{"compound": "O vacancy near the interface between amorphous Al2O3 and bixbyite In2O3(001), Al2O3 on top", "system": "in bixbyite In2O3, 7.3 Å from interface 1", "method": "HISS", "remark": "one site in one model; shallow levels aren't counted", "stable charge with the Fermi level at the VBM of bixbyite In2O3 [e]": 2, "stable charge with the Fermi level at the CBM of bixbyite In2O3 [e]": 0.00}